First-principles data

At the RPBE//rev-vdW-DF2 level, the reaction BH₃* → BH₂* + H* on Ru(0001) precovered with 1.3 hfac per nm² (1.59 nm² cell, hfac: hexafluoroacetylacetonate) (remark: the clean surface's cell may differ in width) shows a ΔE_a,app (covered − clean), with gas-phase reference states of -0.02 eV.

At the RPBE//rev-vdW-DF2 level, the reaction HCOOH* → HCO* + OH* on Rh(111) precovered with 1.9 acac per nm² (1.57 nm² cell, acac: acetylacetonate) (remark: the clean surface's value is doubtful; the clean surface's cell may differ in width) shows a ΔE_a,app (covered − clean), with gas-phase reference states of 0.04 eV.

According to rev-vdW-DF2, the reaction HCOOH* → HCOO* + H* on Ir(211) precovered with 1.6 (Cp) per nm² (1.82 nm² cell) (remark: this method missed its lab check on clean surfaces' barriers; the clean surface's cell may differ in width) has a ΔE_a,app (covered − clean), with gas-phase reference states of -0.05 eV.